otherwise H-covered Si(001)-2×1 with unrebonded SB steps, reaction Ge2H6(g) → GeH3* + GeH3* (dissociative adsorption) at two neighbouring atoms of a step's edge (bare Si and bare Si), 4.73 nm² cell by RPBE//r2SCAN+rVV10 (remark: not checked against measurements) => adsorption energy before reaction (negative if bound) 0.39 eV, energy of the product relative to the separated reactants -1.45 eV
α-cristobalite SiO2(101) with 4.9 NH2 per nm², etch step (*O)3Si(NH2) + H2O(g) → (*O)3Si(OH) + NH3(g) (H2O replacing NH2), 1.63 nm² cell by rev-vdW-DF2//r2SCAN+rVV10 (remark: not checked against measurements; the surface is metastable, as it has a lower form) => reactant adsorption energy (negative if bound) -0.51 eV, ΣE(isolated products) − ΣE(isolated reactants) -0.29 eV, reaction energy from separated reactants to separated products at the most favorable site found -0.54 eV, ΔE (separated reactants → adsorbed products) -0.55 eV
chlorinated α-Al2O3(0001), with 5.1 terminal Cl and 5.1 bridging OH per nm², reaction O-H* + GaMe3 → O-GaMe2* + CH4 (first ligand exchange), 1.37 nm² cell by rev-vdW-DF2//r2SCAN+rVV10 (remark: not checked against measurements) => adsorption energy before reaction (negative if bound) -0.35 eV
β-Si3N4(10-10) with 4.5 NH2 and 4.5 NH per nm², etch step (*N)3Si(OH) + H2O(g) → (*N)2Si(OH)2 + *NH (H2O breaking the Si-N back bond, with a neighbouring group of the surface as the proton's relay), 1.32 nm² cell by RPBE//r2SCAN+rVV10 (remark: not checked against measurements) => reactant adsorption energy (negative if bound) -0.21 eV, E(product) − E(separated reactants) 0.24 eV, reaction energy from separated reactants to product at the most favorable site found 0.08 eV
H-passivated Ge(100)-(2×1), each dimer atom bonded to one H, reaction Ge-H* + SiH2Cl2 → Ge-Cl* + SiH3Cl (ligand's swap with surface hydrogen), 1.28 nm² supercell by ωB97M-V//r2SCAN+rVV10 with a CCSD(T) cluster correction (remark: not checked against measurements) => adsorption energy before reaction (negative if bound) -0.36 eV, energy change on going from the separated reactants to the separated products 0.19 eV, ΔE_rxn from the separated reactants to the adsorbed products, prior to desorption -0.12 eV, energy cost of desorbing the gaseous product from the surface 0.32 eV
Si0.5Ge0.5(100)-(2×1) with one F per dimer atom, etch step (*Si)GeF3 + F2(g) → *SiF + GeF4(g) (F2 breaking the last Ge-Si back bond; once the site has reacted with 2 F2), initial bond lengths at one Ge site: Ge–F 1.70, 1.74, 1.75 Å, Ge–Si 2.38 Å, cell area 1.22 nm² by rev-vdW-DF2//r2SCAN+rVV10 (remark: not checked against measurements; one random arrangement of the alloy) => adsorption energy before reaction (negative if bound) -0.09 eV
clean InN(10-10) surface, reaction N2H4(g) → N2H3* + H* (dissociative adsorption; N2H3 goes to the In atom and H to the N atom) at two bonded surface atoms (bare In and bare N), 1.61 nm² supercell by r2SCAN+rVV10 (remark: not checked against measurements) => adsorption energy before reaction (negative if bound) -1.92 eV, energy of the product relative to the separated reactants -2.84 eV
clean Ge(001)-2×1, reaction SiHCl3(g) → SiCl3* + H* (dissociative adsorption; SiCl3 goes to the Sn atom and H to the Ge atom) at the two atoms of one dimer (bare Ge and bare Sn), 2.56 nm² cell by HSE06-D3(BJ)//r2SCAN+rVV10 (remark: not checked against measurements) => adsorption energy before reaction (negative if bound) -0.62 eV, energy of the product relative to the separated reactants -1.58 eV